DFT results

triclinic Cs$_{2}$Ni(NO$_{3}$)$_{4}$ [No. 2]; HSE; theoretical E$_{g}$^dir: 5.00 eV
tetragonal La$_{2}$CuGa$_{10}$ [No. 139]; r²SCAN; bare intraband plasma frequency ħω_p: 4.56 eV; unscreened plasma energy (minimum over polarisation directions): 1.97 eV; lowest bulk plasmon energy: 13.61 eV; negative of the ratio of the real to the imaginary part of the permittivity at 633 nm: 0.16; absorptance averaged over the solar spectrum in the opaque limit: 35 %; luminous transmittance T$_{lum}$ for a 10 nm thin film: 14 %
trigonal PbNiCr$_{2}$O$_{8}$ [No. 164]; r²SCAN+U; Curie temperature T$_{C}$: 9.7 K; T$_{MFA}$: 20 K; Weiss temperature: 20 K; spin wave (SW) bandwidth W$_{SW}$: 7.8 meV
hexagonal cesium magnesium iodide (CsMgI$_{3}$) [No. 194]; r²SCAN+rVV10; Bader volume averaged over Cs sites: 41.4 Å³; Bader volume averaged over Mg sites: 6.4 Å³; Bader volume averaged over I sites: 50.9 Å³
monoclinic Pd₈AuTe₂ [C2/m]; r²SCAN; tellurium 5p occupation number per atom: 3.9; barycentre of the filled part of the Te 5p band referenced to the Fermi energy: -4.99 eV
MgZrAg2 [P4/mmm]; r²SCAN; magnetic moment per atom: 0.2 μ_B/atom
tetragonal Cu$_{12}$Au$_{3}$Zn [No. 123]; r²SCAN; density of states at the Fermi level: 0.28 per eV per atom
Tb2NpN4 [Pbam]; r²SCAN; effective hole mass parallel to a: 4.6 m₀; hole eff. mass (b direction): 4.8 m₀